Calculated properties

Crystal & Symmetry & System & Theory & Remark & Result \\
\hline
C9H9NO2 & P-1, triclinic & (001) plane strained biaxially by +2.4% & rVV10 & doubtful & hole effective mass mh* harmonically averaged over directions 7.539 mₑ \\
Pb3Hg2S4Te & Imm2, orthorhombic & same cell size and shape as Cd3Hg2S4Te & r²SCAN & - & hole effective mass mh* harmonically averaged over directions 1.575 mₑ \\
CSe2 & Pa-3, cubic & - & LDA & - & hole effective mass mh* harmonically averaged over directions 1.214 mₑ \\
BaPbTeO6 & P312, trigonal & - & TASK & doubtful & hole effective mass mh* harmonically averaged over directions 6.046 mₑ \\
HgZn5S5Se & P3m1, trigonal & - & PBEsol & - & hole effective mass mh* harmonically averaged over directions 0.433 mₑ; VRH shear modulus G 28.48 GPa; E_VRH 75.49 GPa; stiffness matrix element C11 108.6 GPa; stiffness matrix element C12 54.12 GPa \\
AlSiO3 & P-31m, trigonal & [1-100] axis strained uniaxially by -2% & SCAN & - & hole effective mass mh* harmonically averaged over directions 0.849 mₑ \\
CdPb3Zn4Se8 & P3m1, trigonal & - & r2SCAN+rVV10 & doubtful: the gap is so narrow that the bands may be inverted & hole effective mass mh* harmonically averaged over directions 0.452 mₑ \\
C18H12N4 & P-1, triclinic & - & MVS & doubtful & hole effective mass mh* harmonically averaged over directions 0.967 mₑ \\
ferroelectric LiTaO3 & R3c, rhombohedral & sheared by +1.12% between the [0001] and [11-20] axes & r²SCAN & doubtful & hole effective mass mh* harmonically averaged over directions 2.330 mₑ \\
Sn2ZnO2Cl2 & C2/m, monoclinic & - & r2SCAN+rVV10 & - & hole effective mass mh* harmonically averaged over directions 0.840 mₑ \\
Cs2PtBi2 & Cmcm, orthorhombic & same cell size and shape as Cs2PtSb2 & r²SCAN & doubtful & hole effective mass mh* harmonically averaged over directions 1.237 mₑ \\
CsCl-type SrTe & Pm-3m & - & rMGGAC & - & hole effective mass mh* harmonically averaged over directions 0.318 mₑ; 50th-percentile optical transition energy 5.370 eV \\